Computed values

| compound | symmetry | system | theory | result |
|---|---|---|---|---|
| NaInSn2Br6 | P1 | 119Sn Mössbauer spectrum | r²SCAN+rVV10 | mean isomer shift δ with respect to CaSnO₃ or SnO₂ 3.71 mm/s |
| MnSO3 | R-3 | - | r²SCAN+U | average electron effective mass 12.00 m_e |
| ordered Hf₀.₈₇₅Ti₀.₁₂₅O₂ | No. 1 | - | r²SCAN shifted to the HSE06 gap | direct absorption edge (α = 1 μm⁻¹) 4.86 eV; theoretical absorption onset relative to the band gap 0.11 eV; direct absorption edge (α = 10 μm⁻¹) 5.07 eV; linear absorption coefficient (direct transitions, 589 nm) 0.00 per μm; η_max of an ideal 0.5 μm thick solar cell (direct transitions only) 0.0 % |
| Na₄P₃ | No. 63 | - | r2SCAN | interband contribution to ε_2 at 0.5 eV 0.92; interband contribution to ε_2 at 0.75 eV 0.36; interband contribution to ε_2 at 1 eV 1.0; interband contribution to ε_2 at 1.25 eV 1.0; interband contribution to ε_2 at 1.5 eV 3.4; interband contribution to ε_2 at 2 eV 2.1 |
| Hf3ZnIn2 | P4/mmm | - | r2SCAN | In 5p electron count per atom (filled states) 2.3; barycentre of the filled part of the In 5p band referenced to the Fermi energy -3.20 eV |
| MoFeCoNi | No. 119 | - | r2SCAN | saturation magnetic polarisation J_s 0.72 T; spin polarization at the Fermi level 13 % |
| AgAl(SO4)2 | C2/m | - | r2SCAN | G 26.1 GPa; E-modulus 67.7 GPa; Poisson's ratio 0.30; ρ 3.75 g/cc; bulk modulus B 35.5 GPa; universal anisotropy factor A_U 6.2 |
| ZnGaON | Pca21 | - | r2SCAN | electron effective mass for density of states calculations 0.19 m_e; 300 K effective density of conduction-band states N_C 2.1e+18 cm^-3; energy separation between the two lowest conduction bands 3.49 eV; effective mass of holes 1.4 m_e; effective hole mass for density of states calculations 2.4 m_e; hole effective density of states (Nv) at room temperature 9.4e+19 cm^-3 |
| CeAgF₅ | No. 15 | - | r2SCAN | enthalpy of formation -3.1 eV/atom |
| Ti₂Ni₄GaAl | No. 164 | - | r2SCAN | Ga 4p electron count per atom (filled states) 2.7; barycentre of the filled part of the Ga 4p band referenced to the Fermi energy -3.30 eV; Al 3p electron count per atom (filled states) 2.6; barycentre of the filled part of the Al 3p band referenced to the Fermi energy -3.14 eV |
| Y₄RhPt₃ | No. 25 | - | r2SCAN | ⟨ε_2^inter⟩ (800–2500 nm) 22 |
| Nb3Mo(PO4)6 | R3 | - | r²SCAN+U | C15 -1.6 GPa |
| LaAuZn₂Al | No. 44 | - | r2SCAN | reflectance (λ = 450 nm) 50 %; reflectance (λ = 550 nm) 53 %; reflectance (λ = 633 nm) 57 %; reflectance (λ = 650 nm) 57 % |
| Sr₂Ag₃Zn₄Ga | No. 115 | - | r2SCAN | hyperbolic bandwidth 0.00 eV; ⟨ε_2^inter⟩ (800–2500 nm) 44 |
| SrLaTa₂O₃N₃ | No. 1 | - | r2SCAN | O 2p electron count per atom (filled states) 5.0; centre of gravity of the occupied O 2p states with respect to the top of the valence band -4.20 eV; N 2p electron count per atom (filled states) 4.2; centre of gravity of the occupied N 2p states with respect to the top of the valence band -2.28 eV |
| RhPd₂Pt₃ | No. 123 | - | r2SCAN | fractional change in magnetic moment per fractional change in volume 11.2; bulk modulus B 217 GPa |